Computed values

Crystal  System  Functional  Remark  Specific resistance, ↑ spin channel only [fΩ m²]  Spin-down RA product [fΩ m²]
Ni at the Σ3(111)[11̄0] symmetric tilt CTB of fcc Rh  substituting for Rh, 5.33 solute atoms per nm²  r2SCAN + Landauer transport  this method missed its lab check on pure metals' clean boundaries; what a magnetic solute adds depends strongly on the functional; the functionals differ on the solute's moment; may not be converged  0.615  0.321